Calculated properties

r2SCAN+rVV10 run on CHF3 adsorbed on bare AlN(10-10), coverage 1.08 per nm², intact finished: shortest F(adsorbate)-Al(surface) bond length = 2.19 Å, largest change in carbon-fluorine bond length on adsorption = 0.044 Å, largest change in carbon-hydrogen bond length on adsorption = 0.001 Å
r2SCAN+rVV10 run on MoF6 on clean Al(111), coverage 0.91 per nm², intact (remark: at best metastable, as a reacted form is lower in r2SCAN+rVV10) finished: shortest F(adsorbate)-Al(surface) bond length = 1.78 Å, largest change in molybdenum-fluorine bond length on adsorption = 0.317 Å